Simulation summary

Calculations on an isolated Pt adatom at the A-type step (square microfacet) of Zn(0001) with r2SCAN+rVV10 (remark: this method missed its lab check on metal adatoms; one such structure, met by chance) yield a ΔE_ads relative to the free atom, after incorporation into or rearrangement of the surface of -6.762 eV.
Calculations on a Si atom (bonded to 2 H and 2 I) of intact adsorbed SiH2I2 on beta-Si3N4 (0001) (clean surface) (adsorbed at an areal density of 0.67/nm²) with PBEsol ΔSCF on r2SCAN+rVV10 geometries (remark: its lab check passed, but had no case like this; the surface is metastable, as it has a lower form; at best metastable, as a reacted form is lower) yield a Si 2p3/2 binding energy (referenced to the vacuum level of the adsorbate-free surface, calibrated to one measured line) of 107.71 eV and a Si 2p3/2 chemical shift referenced to the substrate's own Si 2p3/2 line of 0.98 eV.
Calculations on the elementary step C5H6* → C5H5* + H* on the Si/Ti-terminated (0001) surface of Ti5Si3 with rev-vdW-DF2 (remark: not checked against measurements; the program warned about an electronic state) yield a reaction energy with each species adsorbed separately of -1.38 eV.
With DFT-HSE06, we obtain for an interstitial carbon atom (C_i) in germanium-I (at the measured lattice, charge +1, spin 1/2, about C2v symmetry, nucleus: Ge with 1 C at 1.95 Å and 3 Ge at 2.43 to 2.55 Å, 1.95 Å from the atom with the most spin, mean of 2 alike) (remark: the isotropic part lacks core polarization) an isotropic hyperfine coupling A_iso of the ⁷³Ge nucleus of 10.4 MHz and a ⁷³Ge axial hyperfine parameter b (defined by A∥ = a + 2b) of 0.48 MHz.
With r2SCAN+rVV10, we obtain for zinc blende Zn0.67Mg0.33O doped with Ce on 2.08% of cation sites, charge-compensated by cation vacancies on 2.08% of cation sites (0 GPa, Zn30Mg16CeO48 quasirandom supercell, single configuration) (remark: not checked against measurements) a lattice parameter a of 4.544 Å.
With LAK on r2SCAN geometries, we obtain for an In atom (bonded to 6 O; 3.11 Å from the defect) at interstitial H (charge -1; as a hydroxyl; nearest metals Ga at 2.4 Å, In at 2.7 Å, Ga at 2.8 Å, Ga at 3.0 Å and Ga at 3.0 Å) in amorphous mixed oxide of indium, gallium and zinc in the atomic proportions 3:2:1 (remark: such values missed their lab check, which had only other elements; a learned potential made the glass; metals trap two of the electrons, and in HSE06 such forms are almost never as stable as charge +1) a ¹¹⁵In nuclear quadrupole coupling constant (C_Q) of 222 MHz.
With DFT-r2SCAN, we obtain for ruthenium monosilicide (#221) (pulled along [111] under a steady isostatic pressure of 4 GPa, otherwise free to deform, stress and strain zeroed after pressurization) (remark: past the first instability in r2SCAN) a lateral strain in the [1-10] direction at 25% elongation of -6.3 %, a lateral strain in the [1-10] direction at 27.5% elongation of -6.8 %, a lateral strain in the [1-10] direction at 30% elongation of -7.3 % and a lateral strain in the [1-10] direction at 32.5% elongation of -7.8 %.
With DFT-r2SCAN, we obtain for the recoil ejection of AlF2 from the surface of fluorinated α-Al2O3(0001) with 5.1 terminal F and 5.1 bridging F per nm² (outward normal recoil on the AlF2 moiety as a whole, bridging ligands shared with neighbours included, surface coordination 2 Al-O/2 F-Al, Al 1.61 Å down from the highest atom, 1.37 nm² surface cell, 0 K) a pre-recoil average Bader net charge of the oxygen atoms bonded to it of -1.63 e.
With transition-state theory with Eckart tunneling on r2SCAN-D4//ωB97X-D3(BJ), we obtain for the gas-phase ligand-exchange reaction GeH4 + SiH2I2 → GeH3I + SiH3I (remark: not checked against measurements) a log10 k at 100 °C (high-pressure limit, k in cm³ molecule⁻¹ s⁻¹) of -36.3, a log10 k at 200 °C (high-pressure limit, k in cm³ molecule⁻¹ s⁻¹) of -31.3, a log10 k at 300 °C (high-pressure limit, k in cm³ molecule⁻¹ s⁻¹) of -28.0 and a log10 k at 400 °C (high-pressure limit, k in cm³ molecule⁻¹ s⁻¹) of -25.7.
Calculations on a Zn atom (bonded to 4 O; 3.05 Å from the defect) at an O vacancy holding two H (charge +2; as one H on metal and a hydroxyl; the missing O was bonded to 2 In and 1 Ga; nearest metals Ga at 1.8 Å, In at 2.1 Å, In at 2.5 Å, Ga at 2.9 Å and Zn at 3.1 Å) in amorphous In-Ga-Zn oxide (In:Ga:Zn = 2:3:1) with HSE06 on r2SCAN geometries (remark: such values missed their lab check; a learned potential made the glass; the sign means little, as η is near 1) yield a ⁶⁷Zn quadrupolar coupling constant C_Q of -25.7 MHz.
Calculations on the metal atom (of those within 4 Å) whose 1s level changes most at interstitial H (charge +1) in amorphous oxide of In and Zn in the atomic ratio 1:1 with r2SCAN ΔSCF (remark: not checked against measurements; a learned potential made the glass; without the cell's charged background, about 0.2 eV higher per unit of positive charge; some sites aren't minima in HSE06; some sites include a lasting rearrangement of the glass) yield an average Zn 2p binding energy shift for 14 sites occupied by Zn, with respect to the Zn average in the defect-free film of 0.32 eV, a minimum Zn 2p core-level binding-energy shift over 14 Zn sites (relative to the Zn mean in the defect-free film) of -0.21 eV and a maximum ΔE_B(Zn 2p) over 14 Zn-occupied sites, referenced to the mean for Zn in the defect-free film of 0.87 eV.
Calculations on the aqueous cleavage of the Si-C bond of Si(OH)F2-CH2SiH3 (a cluster model of SiC or SiCO) by water (helped by NH3) (3 further explicit waters, etchant at 1 mol/L, associative path) with ωB97M-V/SMD//B3LYP-D4 (remark: this method missed its lab check) yield a ΔG‡ component at 25 °C from the electronic energy in vacuum of 158.4 kJ/mol, a continuum solvation component of the Gibbs free energy barrier at 25 °C of -7.8 kJ/mol, a zero-point vibrational energy (ZPVE) contribution to the Gibbs energy of activation at 25 °C of -12.3 kJ/mol, a thermal contribution to the activation enthalpy (excluding zero-point energy) at 25 °C of 0.4 kJ/mol and a −TΔ‡S (25 °C) of -1.9 kJ/mol.
Calculations on the gas-phase reaction Cr(CO)5(CNMe) → Cr(CO)4(CNMe) + CO (CNMe: methyl isocyanide) with a collision-limit estimate on ωB97M(2)//PBE0-D3(BJ) (remark: not checked against measurements) yield a common logarithm of an upper bound on the high-pressure-limit rate constant in s⁻¹ at 200 °C of -1.7, a common logarithm of an upper bound on the high-pressure-limit rate constant in s⁻¹ at 300 °C of 1.9 and a common logarithm of an upper bound on the high-pressure-limit rate constant in s⁻¹ at 400 °C of 4.4.
Calculations on Ru_i in amorphous GeO2 (E_F at midgap) with DD-PBE0 on r2SCAN geometries (remark: not checked against measurements; a learned potential made the glass; a higher charge may be more stable) yield a stable charge state q of 2 e.
With BEEF-vdW on rev-vdW-DF2 geometries, we obtain for an ordered monolayer of the thiol C11H24OS (R-SH → RS* + ½ H2, R = 11-hydroxyundecyl) on bare Ta(110) surface (remark: this kind of calculation missed its lab check) an energetically most favorable coverage on a per-molecule basis (out of 3.72, 4.35 and 5.21) of 4.35 molecules/nm².
With DFT-r2SCAN, we obtain for Sb-doped diamond (Fd-3m) with [Sb] = 5.5×10²¹ cm⁻³ (3.12 at.% on C sites) (regularly spaced neutral dopants, constrained to the pristine r2SCAN cell, no SO coupling) (remark: the same calculation in HSE06 missed its lab check; the Fermi level is uncertain) a Fermi energy E_F above the valence-band maximum (VBM) of 4.333 eV.
Calculations on the recoil ejection of AlF from the surface of F/Al(111) at a coverage of 14.5 atoms/nm² (outward normal recoil of the whole AlF group, 1 Al-Al and 4 Al-F bonds to the surface, Al 1.46 Å below the highest atom, 0.83 nm² cell at 0 K) with DFT-r2SCAN yield a length of its Al-Al bond to the surface (before the kick) of 2.83 Å, a mean d_Al-F to the surface prior to the kick of 1.81 Å, a pre-kick Al-F bond length in the group of 1.64 Å, a summed Bader atomic charges of the moiety before the momentum kick of 1.70 e, a pre-kick Bader charge of the kicked Al of 2.53 e and a pre-recoil average Bader net charge of the aluminum atoms bonded to it of 2.55 e.
Calculations on WCl5 on clean InP(110) (molecular adsorption, coverage 0.68 nm⁻²) with r2SCAN+rVV10 yield a min. d(Cl–In), adsorbate Cl to surface In of 2.58 Å, a min. d(W–P), adsorbate W to surface P of 2.36 Å and a maximum change in W–Cl bond length upon adsorption of 0.306 Å.
Calculations on a cluster of 3 In atoms on a MoTe2 monolayer (lowest-energy geometry found, no chemical reaction with the support) with DFT-PBEsol (remark: the same calculation in r2SCAN+rVV10 missed its lab check) yield an energy gain per atom on clustering of isolated adatoms (positive if clustering is favorable) of 0.35 eV, a reaction energy for cluster(N) → cluster(N−1) + isolated adatom, all adsorbed of 0.67 eV and an E_b = (E_slab + n E_atom − E_cluster/slab)/n of 1.64 eV.
Calculations on the band of the umbrella of CH3 bonded to Si (3 modes per cell) at the reacting site before the step O-SiMe3* + AlMe2(OiPr) → O-AlMe(OiPr)* + SiMe4 (earlier: SiMe3(NMe2) binds at O-H and loses NMe2 as HNMe2) on α-cristobalite SiO2(101) slab bearing 4.9 single silanols (≡Si-OH) per square nanometer of surface (1.6 nm² supercell) with DFT-PBEsol (remark: not checked against measurements) yield an IR band intensity per simulation cell (electric field along the surface normal) of 19 km/mol.
Calculations on a Ga atom (bonded to 5 O; 3.35 Å from the defect) at an O vacancy (charge +2; the missing O was bonded to 4 In; nearest metals In at 2.1 Å, In at 2.2 Å, In at 2.4 Å, In at 2.7 Å and In at 3.2 Å) in amorphous In-Ga oxide (In:Ga = 2:1) with LAK on r2SCAN geometries (remark: such values missed their lab check; a learned potential made the glass) yield a C_Q(⁷¹Ga) of -25.9 MHz.
With r2SCAN-D4//ωB97X-D3(BJ), we obtain for the gas-phase reaction of Ga(CH3)3 with CH3CH(CH3)OH to form Ga(CH3CH(CH3)O)(CH3)2 by proton transfer and CH4 elimination (remark: the same calculation in ωB97M-V missed its lab check on activation energies) a Δ‡H at 298 K (singlet PES, referenced to separated reactants) of 9.9 kJ/mol.
With a mean-field microkinetic model on RPBE//rev-vdW-DF2 (worse than guessing on published processes), we obtain for thermal atomic layer deposition of rhodium from [Rh(acac)(cod)] and SiH4 on the Rh(211) surface (doses: 10 Pa for 2 s then 100 Pa for 10 s, with 5 s purges, acac: acetylacetonate, cod: 1,5-cyclooctadiene) (remark: this model missed its lab check; every site acts as a step edge in the model; the precursor already loosens a ligand as it lands; the model has no sink for the precursor's carbon, so any that stays limits growth; saturation is unsure, as dense layers rebuild the surface; no growth of Rh, with solid Si favoured; that may be false, as this functional puts deposition too far uphill) a net GPC (Rh, 300 °C) of 0.00 atoms/nm² and a net GPC (Rh, 400 °C) of 0.00 atoms/nm².
Calculations on an O atom (bonded to 3 In and 1 Zn; 3.68 Å from the defect) at interstitial H (charge +1; as a hydroxyl; nearest metals In at 2.8 Å, Zn at 2.8 Å, In at 2.9 Å, Ga at 3.4 Å and In at 3.7 Å) in amorphous mixed oxide of indium, gallium and zinc in the atomic proportions 10:1:1 with LAK on r2SCAN geometries (remark: such values missed their lab check; a learned potential made the glass; includes a lasting rearrangement of the glass) yield a ¹⁷O quadrupolar coupling constant C_Q of 1.44 MHz.
Calculations on the aqueous cleavage of the Hf-O bond of HfF3-OSi(OH)3 (a cluster model of a silicate of Hf) by acid hydrolysis with H3O⁺ (3 further explicit waters, etchant at 1 mol/L, hydrolysis) with r2SCAN-D4/SMD//B3LYP-D4 (remark: this method missed its lab check; includes the metal's uptake of water; the metal may hold too few waters; forms with a further bridge, which can be much lower, were left out) yield a Gibbs free energy of activation for Hf–O bond cleavage at 25 °C relative to the separated reactants of -38.5 kJ/mol.
With r2SCAN+rVV10, we obtain for initially bare anatase TiO2(001), after replacing 7.0 O per nm² by 2 Cl each (1.28 nm² cell) (remark: a rebuilt layer, which a real surface needn't reach; the starting surface has a lower form) a Q_Bader (mean, before modification) of surface Ti that ends up bonded to 1 added Cl of 2.34 e, an avg. Bader partial charge, surface Ti carrying 1 added Cl, after modification of 2.32 e, a pre-modification average Ti–O back-bond distance (bonds that remain unbroken) at surface Ti sites that bind 1 added Cl of 1.945 Å and a post-modification average Ti–O back-bond distance (unbroken bonds) at surface Ti sites with 1 added Cl of 1.913 Å.
With PBEsol at r2SCAN's lattice, we obtain for the silicon–hydrogen complex (Si_Al–H_i) in rhombohedral lanthanum aluminum oxide (charge 0, C1 symmetry, local vibrational mode: the 3rd highest of 3) (remark: may depend on the cell's size and k-points) a harmonic frequency ω of 1207 cm-1.
Calculations on the etch step (*As)(*Cl)GaCl2 → the surface without it + GaCl3(g) (GaCl3 leaving; once the site has reacted with 3 Cl2) on bare In0.5Ga0.5As(110) (1.46 nm² cell) with rev-vdW-DF2//r2SCAN+rVV10 (remark: not checked against measurements; the alloy is an ordered stand-in) yield a reaction energy to the separated products of 0.94 eV.
With optB88-vdW//rev-vdW-DF2, we obtain for the reaction Al(N(CH3)2)2(Cp)* → Al(N(CH3)2)2* + (Cp)* on Al-terminated D023-ZrAl3(110) (remark: this method puts whole depositions too far uphill) a reaction energy with each species adsorbed separately of -0.15 eV.
With r2SCAN ΔSCF on HSE06 geometries, we obtain for an O atom (bonded to 2 Ga at 1.89 to 1.99 Å, 1 Al at 1.93 Å and 1 Zn at 2.16 Å; 3.0 Å from the defect's centre; 0.9 Å into the amorphous InGaZn4O7 from the interface) at an O vacancy with added F (charge +1; 0.3 Å into the amorphous Al2O3 from the interface) in a stack of all-amorphous Al2O3-on-InGaZn4O7 stack (remark: atoms' shifts narrowly missed their lab check; one small model of the interface) a ΔE_B(O 1s) relative to the same atom in the defect-free system of 0.75 eV.
With HSE06 (partly with r2SCAN force constants) + T-matrix and Boltzmann transport, we obtain for a vacancy on O's site in rutile GeO2 (P42/mnm) (neutral, 1e20 defects/cm³, 300 K, relaxation-time approximation) (remark: the same calculation in r2SCAN missed its lab check; a lower structure may have been missed; this charge state may not be the stable one) a frequency below which phonons carry 50% of the heat of 4.1 THz and a phonon mean free path Λ corresponding to a normalized cumulative thermal conductivity of 50% of 33 nm.
Calculations on the recoil ejection of O from the surface of initially bare cubic TaN(100), then modified (added O: 7.8 per nm²) (oxygen at the very top of the slab, attached through 2 O–Ta bonds, recoiling perpendicularly outward, 0 K, 0.77 nm² cell) with DFT-r2SCAN (remark: not checked against measurements; r2SCAN probably overstates the slab's magnetism) yield an unrelaxed binding energy of O (cost of removal as a neutral atom, all atoms fixed) of 9.46 eV.